First-principles data

formula; space group; case; method; result
Ba4BiTe2I; I4/mmm, #139; -; r²SCAN; lowest optical-branch frequency at the BZ center (negative for an imaginary mode) 39.05 cm⁻¹
TiPt4Al; Cmmm, #65; +1% biaxial strain parallel to (001); PBEsol; lowest optical-branch frequency at the BZ center (negative for an imaginary mode) 60.23 cm⁻¹
K2SnCl2I4; C2/m, #12; -; PBEsol; lowest optical-branch frequency at the BZ center (negative for an imaginary mode) -28.33 cm⁻¹
Cu2InAlS4; I-42m; -; r²SCAN; lowest optical-branch frequency at the BZ center (negative for an imaginary mode) 73.70 cm⁻¹
orthorhombic indium vanadate; -; sheared by +2.25% between the [010] and [001] axes; PBEsol; lowest optical-branch frequency at the BZ center (negative for an imaginary mode) 101.5 cm⁻¹
V3TiC4; Cmmm, #65; -; MACE-MPA-0 (machine-learned potential); lowest optical-branch frequency at the BZ center (negative for an imaginary mode) 157.8 cm⁻¹
Heusler TiPd2In; -; -; PET-OMAD-S (machine-learned potential); lowest optical-branch frequency at the BZ center (negative for an imaginary mode) 91.64 cm⁻¹
ordered Ba0.5Ca0.5N2; C2, #5; -3% biaxial strain parallel to (001); r²SCAN; lowest optical-branch frequency at the BZ center (negative for an imaginary mode) 122.7 cm⁻¹
IrNi2Ge4; R-3m, #166; -; HSE06; lowest optical-branch frequency at the BZ center (negative for an imaginary mode) 71.06 cm⁻¹
beta-Sn; I41/amd; +1% uniaxial strain along [001], other dimensions held; LDA+SOC; lowest optical-branch frequency at the BZ center (negative for an imaginary mode) 46.76 cm⁻¹
NbCu2Al; P63/mmc, #194; -; PBEsol; "lowest optical-branch frequency at the BZ center (negative for an imaginary mode) 124.3 cm⁻¹; phonon resistivity ρph perpendicular to c at T = 300 K 40.08 μΩ cm; e-ph resistivity at 300 K (I ∥ c) 18.04 μΩ cm; electron-phonon coupling parameter 0.128; electron MFP at 300 K 11.93 nm"
In2SbTe; P4/mmm; -; PBEsol; lowest optical-branch frequency at the BZ center (negative for an imaginary mode) 21.22 cm⁻¹
PtZnSi; F-43m, #216; -; PBEsol; lowest optical-branch frequency at the BZ center (negative for an imaginary mode) 192.4 cm⁻¹
Ga5Al2SbAs6; R3m, #160; +3% strain along the [11-20] axis, no transverse cell relaxation; r²SCAN; lowest optical-branch frequency at the BZ center (negative for an imaginary mode) 33.70 cm⁻¹
MgHfSiO5; Cc, #9; -; r2SCAN+D3(BJ); "lowest optical-branch frequency at the BZ center (negative for an imaginary mode) 87.70 cm⁻¹; mean high-frequency relative permittivity 3.187; directionally averaged long-wavelength refractive index 1.785"
Au3Zn2; Immm, #71; -; PBEsol; lowest optical-branch frequency at the BZ center (negative for an imaginary mode) 50.30 cm⁻¹